{"compound": "CaScSb", "space_group": "I4/mmm", "system": "neutral Sb-on-Ca antisite defect, 30-atom host supercell", "method": "vdW-DF3-opt2", "D(E) averaged from about 0.4 eV below to about 0.4 eV above EF [states/eV per atom]": 0.887}
{"compound": "Nb2WMo3", "space_group": "Cmmm", "method": "HISS", "D(E) averaged from about 0.4 eV below to about 0.4 eV above EF [states/eV per atom]": 0.434}